DFT results

ordered Ge0.1Si0.9 (I-4), -1.6% (001) biaxial strain
functional: PBEsol
strain perpendicular to the (001) plane: 1.250 %

Cd2SSe (P4/mmm), +1% biaxial strain in the (001) plane
functional: PBEsol
strain perpendicular to the (001) plane: -0.723 %

Al5 Ni3 (P4/mmm), -1% (001) biaxial strain
functional: PBEsol
strain perpendicular to the (001) plane: 1.530 %

GaAlAs2 (P-4m2), -4.5% biaxial strain in the (001) plane
functional: PBEsol
strain perpendicular to the (001) plane: 4.170 %

ordered Zn0.5Hg0.5I2 (P-4m2), -1.2% (001) biaxial strain
functional: PBE+D3(BJ)
strain perpendicular to the (001) plane: 1.366 %

Co1 In3 (P42/mnm), +0.75% (001) biaxial strain
functional: PBEsol
strain perpendicular to the (001) plane: -0.729 %

chalcopyrite InGaP2 (I-42d), -1.5% biaxial strain in the (001) plane
functional: PBEsol
strain perpendicular to the (001) plane: 1.518 %

Al3 Ir1 Ru4 Ti2 (P4mm), -0.8% (001) biaxial strain
functional: PBEsol
strain perpendicular to the (001) plane: 0.612 %

O8 Si1 Ti1 Zr2 (I-4m2), +2% (001) biaxial strain
functional: PBE
strain perpendicular to the (001) plane: -1.236 %

SrCa2F6 (I4/mmm), +1% biaxial strain in the (001) plane
functional: PBE
strain perpendicular to the (001) plane: -0.545 %

anti-Ruddlesden-Popper Ca4Sb2O (I4/mmm), -3% biaxial strain in the (001) plane
functional: PBEsol
strain perpendicular to the (001) plane: 1.878 %

Ti5Se4 (I4/m), -0.75% biaxial strain in the (001) plane
functional: r²SCAN
strain perpendicular to the (001) plane: 0.448 %

Ba2 O6 Sn1 Zr1 (P4/mmm), +2.4% (001) biaxial strain
functional: PBE
strain perpendicular to the (001) plane: -1.272 %

cobalt orthosilicate (Fd-3m), +3% (001) biaxial strain
functional: PBE
remark: doubtful
strain perpendicular to the (001) plane: -2.679 %

Co6 Nb1 W1 (P4/mmm), +3.6% (001) biaxial strain
functional: r²SCAN
strain perpendicular to the (001) plane: -3.331 %

Ba2 Fe1 Mn1 O6 (P4/mmm), +1% (001) biaxial strain
functional: PBEsol
strain perpendicular to the (001) plane: -0.776 %

magnesium niobate (P42/mnm), -0.5% (001) biaxial strain
functional: PBEsol
strain perpendicular to the (001) plane: 0.330 %

WMoO6 (P4/n), +0.5% biaxial strain in the (001) plane
functional: PBE
strain perpendicular to the (001) plane: -0.219 %

In1 Sc1 Se3 (I-4m2), +1.5% (001) biaxial strain
functional: PBEsol
strain perpendicular to the (001) plane: -0.764 %

Cu1 Pt1 Sn2 (Pnnm), -1.5% (001) biaxial strain
functional: PBE
remark: doubtful
strain perpendicular to the (001) plane: 1.587 %

LaB12Pb (P4/mmm), -2% biaxial strain in the (001) plane
functional: PBEsol
strain perpendicular to the (001) plane: 0.321 %

Ni2 Si2 Y1 (I4/mmm), +0.75% (001) biaxial strain
functional: PBEsol
strain perpendicular to the (001) plane: -0.656 %

B2 Ga2 In1 P5 (I-4m2), -0.5% (001) biaxial strain
functional: PBEsol
strain perpendicular to the (001) plane: 0.343 %

In5Sb3As2 (I-4m2), -0.75% biaxial strain in the (001) plane
functional: PBE
strain perpendicular to the (001) plane: 0.784 %